According to rev-vdW-DF2, rock salt PbTe in Fm-3m (-1.5% (110) biaxial strain) has a theoretical E_g^dir of 0.682 eV. Measurements on unstrained PbTe (rocksalt, Fm-3m) find a smallest direct gap of 0.32 eV (300 K). At the LDA level, ordered GeS0.25Te0.75 in Pm ((001) biaxial strain, ε_∥ = +2.25%, ε_⊥ = 0) shows a theoretical band-gap energy of 0.47 eV.